GeI<sub>2</sub>/PdS<sub>2</sub> vdW heterojunction
functional: r²SCAN+rVV10 with HSE06 band edges
conduction band discontinuity ΔE<sub>c</sub> (positive if higher in the top layer): 0.371 eV

Pa-3 CuS2(100) on Pm-3m SrTiO3(100)
functional: r²SCAN+rVV10 with HSE06 band edges
remark: this method failed a lab check: a barrier's change between two metals on one substrate
electron Schottky barrier: 1.97 eV
hole Schottky barrier: 1.37 eV

In(110)/InI(111), lattice match 3
functional: r²SCAN+rVV10
shortest interatomic distance across the interface: 3.21 Å
interfacial dipole: -0.169 eV

P21/m HfS3(001) on R-3 CaMgC2O6(21-34)
functional: r²SCAN+rVV10
W<sub>sep</sub>: 0.261 J/m2
shortest interatomic distance across the interface: 2.90 Å
interfacial dipole: -0.263 eV

Fm-3m NaCl(100) on P42/mnm SnO2(100), fit 2
functional: r²SCAN+rVV10
W<sub>sep</sub>: 0.356 J/m2
shortest interatomic distance across the interface: 2.30 Å
interfacial dipole: -1.17 eV

BaGa<sub>6</sub>Ir (P4/mmm, no. 123)
functional: r²SCAN+rVV10
r2SCAN+rVV10 work of adhesion W<sub>ad</sub> with α-Al₂O₃(0001): 1.37 J/m2
wetting ratio on sapphire(0001) (r2SCAN+rVV10): 0.60

P63/mmc Ti2AlC(0001) on F-43m BN(100), fit 2
functional: r²SCAN+rVV10 with HSE06 band edges
remark: this method failed a lab check: a barrier's change between two metals on one substrate
electron Schottky barrier: 2.47 eV
hole Schottky barrier: 3.32 eV

P42/n Zr3Ge(110) on Im-3m W(110)
functional: r²SCAN+rVV10
W<sub>sep</sub>: 4.53 J/m2
shortest interatomic distance across the interface: 2.60 Å
contact potential difference Φ(film) − Φ(substrate): -1.22 eV